Calculated properties

Calculations on GaAlNa2S4 in I-4 with r2SCAN yield a mass density of 2.487 g cm⁻³, a mean distance to the closest neighbouring atom of 2.389 angstrom, a lattice parameter a of 6.306 angstrom, a cell parameter along the c axis of 9.100 angstrom and a mean distance between the aluminum site and the 4 closest atoms of 2.255 angstrom.

With r2SCAN, we obtain for InGaAl2N4 in Cm a mass density of 5.173 g cm⁻³, a mean distance to the closest neighbouring atom of 1.921 angstrom, a lattice parameter a of 10.68 angstrom, a b lattice parameter of 3.212 angstrom, a cell parameter along the c axis of 5.595 angstrom and a lattice angle β of the conventional cell of 100.1 degrees.

With r2SCAN, we obtain for Rh2CaGe2 in I4/mmm a mass density of 7.274 g cm⁻³, a mean distance to the closest neighbouring atom of 2.592 angstrom, a lattice parameter a of 4.143 angstrom, a cell parameter along the c axis of 10.40 angstrom and a mean distance between the rhodium site and the 4 closest atoms of 2.437 angstrom.

Calculations on Cu2LaBaGe2 in P4mm with r2SCAN yield a mass density of 6.416 g cm⁻³, a mean distance to the closest neighbouring atom of 2.745 angstrom, a lattice parameter a of 4.398 angstrom, a cell parameter along the c axis of 7.341 angstrom and a mean distance between the copper site and the 4 closest atoms of 2.561 angstrom.

Calculations on GaAl3N4 in P-4m2 with r2SCAN yield a mass density of 4.025 g cm⁻³, a mean distance to the closest neighbouring atom of 1.898 angstrom, a lattice parameter a of 3.115 angstrom, a cell parameter along the c axis of 8.787 angstrom and a mean distance between the aluminum site and the 4 closest atoms of 1.893 angstrom.

With r2SCAN, we obtain for ScCsS2 in C2/c a mass density of 2.778 g cm⁻³, a mean distance to the closest neighbouring atom of 2.746 angstrom, a lattice parameter a of 8.469 angstrom, a b lattice parameter of 11.88 angstrom, a cell parameter along the c axis of 6.501 angstrom and a lattice angle β of the conventional cell of 117.8 degrees.

Calculations on Ti3Zr3Ge2Sb in P-62m with r2SCAN yield a mass density of 6.662 g cm⁻³, a mean distance to the closest neighbouring atom of 2.749 angstrom, a lattice parameter a of 7.167 angstrom, a cell parameter along the c axis of 3.834 angstrom and a mean distance between the antimony site and the 9 closest atoms of 2.778 angstrom.

With r2SCAN, we obtain for Zn4Cd2Se4STe in P1 a mass density of 5.322 g cm⁻³, a mean distance to the closest neighbouring atom of 2.458 angstrom, a lattice parameter a of 6.758 angstrom, a b lattice parameter of 7.148 angstrom, a cell parameter along the c axis of 7.164 angstrom and a mean Cd–neighbor distance (4 nearest neighbors) of 2.641 angstrom.